DFT results

According to r2SCAN+rVV10, (diisopropylamino)silane adsorbed on OH-terminated amorphous SiO2 (4.1 OH nm⁻²) (A = 1.45 nm² per cell) (remark: one patch of a glass that a learned potential made; the reference surface relaxed to a lower form; the slab has a lower form) has a shortest N–H distance between the molecule and the surface (N in the molecule, H in the surface) of 1.60 angstrom and a q_Bader of the adsorbed molecule of 0.12 e.